{"formula": "ordered In₂.₅Ga₀.₅O₄", "sg": "F4̄3m", "xc": "r2SCAN+rVV10, from the optical spectrum", "plasma energy of the free electrons [eV]": 3.27}
{"formula": "Al₂Cr₃Ge₄", "sg": "C2", "case": "(0 0 1) surface plane", "xc": "r²SCAN", "work function [eV]": 4.3}
{"formula": "B2NOF7", "sg": "P1", "xc": "BSE on r2SCAN", "linear dichroism of the O K edge [Mb]": 15.35, "depth of the O K edge's first peak under the conduction band by the Bethe-Salpeter equation [eV]": 8.3}
{"formula": "Co₃CuNi₂Pt₃", "sg": "C2", "case": "(2 0 1̄) surface plane", "xc": "r²SCAN", "surface energy [J/m²]": 1.8}
{"formula": "pyrochlore Gd₂O₇Ti₂", "xc": "HSE06, on the structure from r2SCAN, of the electrons alone, at long wavelengths", "birefringence in HSE06": 0.000, "refractive index in HSE06": 2.233, "lab value": "Gd2O7Ti2 (Fd-3m): refractive index 2.34 (film, approximate)"}
{"formula": "AlGaLu", "sg": "P6̄m2", "case": "NSP calculation", "xc": "r²SCAN", "volume [Å³ per atom]": 19}
{"formula": "Ba₂GaN₂", "sg": "I4/mmm", "case": "(1 0 5) surface plane", "xc": "r2SCAN+rVV10", "surface energy [J/m²]": 0.4}
{"formula": "ordered Ge₀.₅Si₀.₅O₂", "sg": "P2/c", "xc": "r²SCAN", "density [g/cm³]": 5.45, "energy above competing phases [meV/atom]": 124, "cohesive energy [eV/atom]": 5.61}
{"formula": "Bi₂F₁₂Hg₃Ta", "sg": "P1̄", "xc": "r2SCAN+rVV10, from the optical spectrum", "plasma energy of the free electrons [eV]": 3.06}
{"formula": "ordered Ba₀.₅Sr₀.₅VO₃", "sg": "P6₃/mmc", "case": "(101̄2) surface plane", "xc": "r²SCAN", "remark": "perhaps lowered by a distortion", "surface energy [J/m²]": 0.8}
{"formula": "LiSi11B6", "sg": "Cmce", "xc": "r²SCAN", "theoretical least direct gap [eV]": 0.19}
{"formula": "Zr9Ru", "sg": "P4/m", "xc": "r²SCAN", "net magnetic moment [μB per atom]": 0.0}
{"formula": "O₆PdSn₂", "sg": "P4₂/mnm", "xc": "r²SCAN", "shear modulus [GPa]": 93.6, "Young's modulus [GPa]": 245}
{"formula": "Ge₂O₁₂Y₅", "sg": "C2/m", "xc": "r²SCAN", "net magnetic moment [μB per atom]": 0.1}
{"formula": "PbTe₃", "sg": "P4/mmm", "xc": "r2SCAN+rVV10, from the Fermi surface", "mean plasma frequency [eV]": 7.29}
{"formula": "Cs3Ag", "sg": "P21/m", "xc": "r²SCAN", "density [g/cm³]": 2.51, "energy above competing phases [meV/atom]": 33, "cohesive energy [eV/atom]": 1.20, "states at Fermi level [per eV per atom]": 0.73}
{"formula": "La₄Si₃", "sg": "I4̄3d", "xc": "r²SCAN", "net magnetic moment [μB per atom]": 0.0}
{"formula": "CdCs₂SnTe₄", "sg": "Fddd", "xc": "r2SCAN+rVV10", "bulk modulus [GPa]": 13}
{"formula": "CaY2O4", "sg": "Fd-3m", "xc": "r²SCAN", "theoretical least direct gap [eV]": 4.91}
{"formula": "LaNb2O6", "sg": "Pnma", "xc": "r²SCAN", "transmittance of daylight through a film 10 nm thick [%]": 92, "plasmonic quality −ε1/ε2 at 633 nm": 0.00, "reflectance at 633 nm [%]": 8, "contrast of the reflectance between polarisations at 633 nm [points]": 4}
{"formula": "Ca2Cu9Au", "sg": "Cmmm", "xc": "r²SCAN", "resistivity at 300 K of a square wire 8 nm wide in r2SCAN [μΩ cm]": 12.4}
{"formula": "SrCu2O3", "sg": "Cmmm", "xc": "r2SCAN+U+rVV10", "remark": "without LO-TO splitting", "highest zone-center phonon frequency [cm⁻¹]": 605}
{"formula": "CdAl2S4", "sg": "Imma", "xc": "GGA-PBEsol", "share of the positive part of the expansion at 300 K that modes with a negative Grüneisen parameter cancel, by PBEsol [%]": 17}
{"formula": "ε-Lu₂S₃", "xc": "r²SCAN", "bulk modulus [GPa]": 82}
{"formula": "Se₅SiTeW₂", "sg": "P2", "xc": "r2SCAN+rVV10 with independent particles and HSE06's gap", "spread of the onset of absorption between polarisations [eV]": 0.92, "electronic permittivity by independent particles": 8.46, "limiting solar efficiency of a film 500 nm thick [%]": 25.5, "absorption coefficient at 589 nm [per μm]": 8.06}
{"formula": "NbTe₄Ti₄", "sg": "I4/m", "xc": "vdW-DF-cx", "theoretical band gap [eV]": 0.0}
{"formula": "N₅Sm₄Ta", "sg": "C2/m", "case": "(3 1 2̄) surface plane", "xc": "r²SCAN", "surface energy [J/m²]": 0.9}
{"formula": "fcc H₃Sc", "xc": "r²SCAN", "theoretical band gap [eV]": 0.0}
{"formula": "Cs₃GeTe₃", "sg": "C2/c", "xc": "r2SCAN+rVV10", "net magnetic moment [μB per atom]": 0.0}
{"formula": "chalcopyrite BeP₂Si", "case": "temperature: 300", "xc": "r²SCAN", "lattice thermal conductivity along c at 300 K by the Boltzmann equation in r2SCAN [W/(m K)]": 131.80}
{"formula": "Al₂Cu₃Sc", "sg": "P6₃/mmc", "xc": "r²SCAN", "ratio of the second-greatest to the greatest of the three principal plasma energies": 1, "share of sunlight that a flat surface absorbs [%]": 37, "transmittance of daylight through a film 10 nm thick [%]": 23, "plasmonic quality −ε1/ε2 at 633 nm": 0.20, "reflectance at 633 nm [%]": 58, "contrast of the reflectance between polarisations at 633 nm [points]": 11}
{"formula": "MoTa", "sg": "P4/nmm", "xc": "r²SCAN", "shear modulus [GPa]": 98, "Young's modulus [GPa]": 259}